With SCAN, we obtain for a neutral calcium vacancy (V_Ca) in RbKCaH4 (rubidium potassium calcium hydride) (No. 107) (35-atom cell, from the pure elements) (remark: doubtful: it includes the strain energy of another functional's geometry) a defect formation energy of 7.25 eV.